{"formula": "Ni₇PtSi₈", "sg": "P-1", "xc": "r2SCAN", "number of electrons in occupied 3d states per Ni atom": 8.9, "band center ε_3d − E_F of occupied Ni states [eV]": -3.03, "number of electrons in occupied 5d states per Pt atom": 8.9, "band center ε_5d − E_F of occupied Pt states [eV]": -5.32, "number of electrons in occupied 3p states per Si atom": 2.9, "band center ε_3p − E_F of occupied Si states [eV]": -4.81}
{"formula": "C₃Er₂Mo₂", "sg": "C2/m", "xc": "r2SCAN", "number of electrons in occupied 5d states per Er atom": 2.0, "number of electrons in occupied 4d states per Mo atom": 5.0, "band center ε_4d − E_F of occupied Mo states [eV]": -3.14, "number of electrons in occupied 2p states per C atom": 3.2, "band center ε_2p − E_F of occupied C states [eV]": -3.52}
{"formula": "InO₆Sr₂Ta", "sg": "I4/m", "xc": "r2SCAN", "number of electrons in occupied 2p states per O atom": 5.1, "barycentre of the filled part of the O 2p band referenced to the valence band edge E_v [eV]": -1.69}
{"formula": "Y2Cu3Al", "sg": "P63/mmc", "xc": "r2SCAN", "number of electrons in occupied 4d states per Y atom": 2.3, "band center ε_4d − E_F of occupied Y states [eV]": -2.17, "number of electrons in occupied 3d states per Cu atom": 9.7, "band center ε_3d − E_F of occupied Cu states [eV]": -3.22, "number of electrons in occupied 3p states per Al atom": 2.8, "band center ε_3p − E_F of occupied Al states [eV]": -2.53}
{"formula": "LaO₈Sr₃V₂", "sg": "Amm2", "xc": "r²SCAN+U", "number of electrons in occupied 5d states per La atom": 1.2, "barycentre of the filled part of the La 5d band referenced to the valence band edge E_v [eV]": -3.98, "number of electrons in occupied 4f states per La atom": 0.2, "barycentre of the filled part of the La 4f band referenced to the valence band edge E_v [eV]": -3.12, "number of electrons in occupied 3d states per V atom": 3.1, "barycentre of the filled part of the V 3d band referenced to the valence band edge E_v [eV]": -3.28}
{"formula": "ZrNiZn4", "sg": "Pmma", "xc": "r2SCAN", "number of electrons in occupied 4d states per Zr atom": 3.6, "band center ε_4d − E_F of occupied Zr states [eV]": -1.96, "number of electrons in occupied 3d states per Ni atom": 9.0, "band center ε_3d − E_F of occupied Ni states [eV]": -2.09, "number of electrons in occupied 3d states per Zn atom": 10, "band center ε_3d − E_F of occupied Zn states [eV]": -7.39}
{"formula": "Ni10Ga3Al3", "sg": "Pm", "xc": "r2SCAN", "number of electrons in occupied 3p states per Al atom": 2.4, "band center ε_3p − E_F of occupied Al states [eV]": -4.60}
{"formula": "Al₃Cu₂NiSc₂Ti", "sg": "Amm2", "xc": "r2SCAN", "number of electrons in occupied 3d states per Sc atom": 1.9, "band center ε_3d − E_F of occupied Sc states [eV]": -1.94, "number of electrons in occupied 3d states per Ti atom": 2.9, "band center ε_3d − E_F of occupied Ti states [eV]": -1.62, "number of electrons in occupied 3d states per Ni atom": 8.9, "band center ε_3d − E_F of occupied Ni states [eV]": -2.27}
{"formula": "ZrRuPtZn", "sg": "F-43m", "xc": "r2SCAN", "number of electrons in occupied 4d states per Zr atom": 3.1, "band center ε_4d − E_F of occupied Zr states [eV]": -3.31, "number of electrons in occupied 4d states per Ru atom": 7.6, "band center ε_4d − E_F of occupied Ru states [eV]": -2.22, "number of electrons in occupied 5d states per Pt atom": 8.9, "band center ε_5d − E_F of occupied Pt states [eV]": -4.30}
{"formula": "Sc4Co4Ga", "sg": "C2/m", "xc": "r2SCAN", "number of electrons in occupied 3d states per Sc atom": 1.8, "band center ε_3d − E_F of occupied Sc states [eV]": -1.87, "number of electrons in occupied 3d states per Co atom": 7.9, "band center ε_3d − E_F of occupied Co states [eV]": -2.07, "number of electrons in occupied 4s states per Ga atom": 1.3, "band center ε_4s − E_F of occupied Ga states [eV]": -7.09}
{"formula": "AgFeLa₂N", "sg": "P4/mmm", "xc": "r2SCAN", "number of electrons in occupied 5d states per La atom": 2.1, "band center ε_5d − E_F of occupied La states [eV]": -2.08, "number of electrons in occupied 4f states per La atom": 0.2, "band center ε_4f − E_F of occupied La states [eV]": -2.06, "number of electrons in occupied 3d states per Fe atom": 6.5, "band center ε_3d − E_F of occupied Fe states [eV]": -2.69}
{"formula": "C6H12K2MnN8O16", "sg": "P-1", "xc": "r²SCAN+U+rVV10", "number of electrons in occupied 2p states per O atom": 4.7, "barycentre of the filled part of the O 2p band referenced to the valence band edge E_v [eV]": -4.48, "number of electrons in occupied 2p states per N atom": 2.5, "barycentre of the filled part of the N 2p band referenced to the valence band edge E_v [eV]": -6.37, "number of electrons in occupied 1s states per H atom": 0.4, "barycentre of the filled part of the H 1s band referenced to the valence band edge E_v [eV]": -7.82}
{"formula": "Zr2Pt3Ga5", "sg": "Cmc21", "xc": "r2SCAN", "number of electrons in occupied 4p states per Ga atom": 2.2, "band center ε_4p − E_F of occupied Ga states [eV]": -3.72}
{"formula": "C8H2Ni2O6", "sg": "R3m", "xc": "r²SCAN+rVV10", "number of electrons in occupied 3d states per Ni atom": 8.3, "barycentre of the filled part of the Ni 3d band referenced to the valence band edge E_v [eV]": -1.99, "number of electrons in occupied 1s states per H atom": 0.7, "barycentre of the filled part of the H 1s band referenced to the valence band edge E_v [eV]": -5.84, "number of electrons in occupied 2p states per C atom": 2.4, "barycentre of the filled part of the C 2p band referenced to the valence band edge E_v [eV]": -5.41}
{"formula": "RbNa2NiO2", "sg": "I4/mmm", "xc": "r2SCAN", "number of electrons in occupied 4p states per Rb atom": 5.9, "barycentre of the filled part of the Rb 4p band referenced to the valence band edge E_v [eV]": -12.67, "number of electrons in occupied 3d states per Ni atom": 8.5, "barycentre of the filled part of the Ni 3d band referenced to the valence band edge E_v [eV]": -2.00, "number of electrons in occupied 2p states per O atom": 5.3, "barycentre of the filled part of the O 2p band referenced to the valence band edge E_v [eV]": -3.67}
{"formula": "Na₂Zn₃(SeO₃)₄·2H₂O", "sg": "C2/c", "xc": "r²SCAN+rVV10", "number of electrons in occupied 2p states per O atom": 5.0, "barycentre of the filled part of the O 2p band referenced to the valence band edge E_v [eV]": -2.87}
{"formula": "CuIn₅PtSr", "sg": "Imm2", "xc": "r2SCAN", "number of electrons in occupied 5d states per Pt atom": 9.1, "band center ε_5d − E_F of occupied Pt states [eV]": -3.52, "number of electrons in occupied 3d states per Cu atom": 9.7, "band center ε_3d − E_F of occupied Cu states [eV]": -3.44, "number of electrons in occupied 5s states per In atom": 1.2, "band center ε_5s − E_F of occupied In states [eV]": -5.77}
{"formula": "Sr3Ni2Cu2P4", "sg": "P-3m1", "xc": "r2SCAN", "number of electrons in occupied 3d states per Ni atom": 8.8, "band center ε_3d − E_F of occupied Ni states [eV]": -2.22, "number of electrons in occupied 3d states per Cu atom": 9.8, "band center ε_3d − E_F of occupied Cu states [eV]": -3.39, "number of electrons in occupied 3p states per P atom": 4.4, "band center ε_3p − E_F of occupied P states [eV]": -3.36}
{"formula": "BaF₆Pd₂", "sg": "I4/mmm", "xc": "r2SCAN", "number of electrons in occupied 5p states per Ba atom": 5.9, "barycentre of the filled part of the Ba 5p band referenced to the valence band edge E_v [eV]": -10.11, "number of electrons in occupied 4d states per Pd atom": 8.3, "barycentre of the filled part of the Pd 4d band referenced to the valence band edge E_v [eV]": -2.33, "number of electrons in occupied 2p states per F atom": 5.7, "barycentre of the filled part of the F 2p band referenced to the valence band edge E_v [eV]": -3.79}
{"formula": "AgBi2SbTe4", "sg": "P2/m", "xc": "r²SCAN+rVV10", "number of electrons in occupied 4d states per Ag atom": 9.9, "band center ε_4d − E_F of occupied Ag states [eV]": -4.55, "number of electrons in occupied 6s states per Bi atom": 2.0, "band center ε_6s − E_F of occupied Bi states [eV]": -11.34, "number of electrons in occupied 6p states per Bi atom": 2.8, "band center ε_6p − E_F of occupied Bi states [eV]": -3.61}
{"formula": "Ba4Ti2IrO10", "sg": "Cmce", "xc": "r2SCAN", "number of electrons in occupied 2p states per O atom": 5.0, "barycentre of the filled part of the O 2p band referenced to the valence band edge E_v [eV]": -3.40}
{"formula": "CsRb2AlS3", "sg": "C2/m", "xc": "r²SCAN+rVV10", "number of electrons in occupied 5p states per Cs atom": 6.0, "barycentre of the filled part of the Cs 5p band referenced to the valence band edge E_v [eV]": -7.78, "number of electrons in occupied 4p states per Rb atom": 6.0, "barycentre of the filled part of the Rb 4p band referenced to the valence band edge E_v [eV]": -10.40, "number of electrons in occupied 3p states per Al atom": 1.7, "number of electrons in occupied 3p states per S atom": 5.1}
{"formula": "CaAu6Zn6", "sg": "P6/mmm", "xc": "r2SCAN", "number of electrons in occupied 5d states per Au atom": 9.8, "band center ε_5d − E_F of occupied Au states [eV]": -4.72, "number of electrons in occupied 3d states per Zn atom": 10, "band center ε_3d − E_F of occupied Zn states [eV]": -7.73}
{"formula": "Al₄FeMg", "sg": "Pmma", "xc": "r2SCAN", "number of electrons in occupied 3d states per Fe atom": 7.2, "band center ε_3d − E_F of occupied Fe states [eV]": -1.89, "number of electrons in occupied 3p states per Al atom": 2.4, "band center ε_3p − E_F of occupied Al states [eV]": -3.72}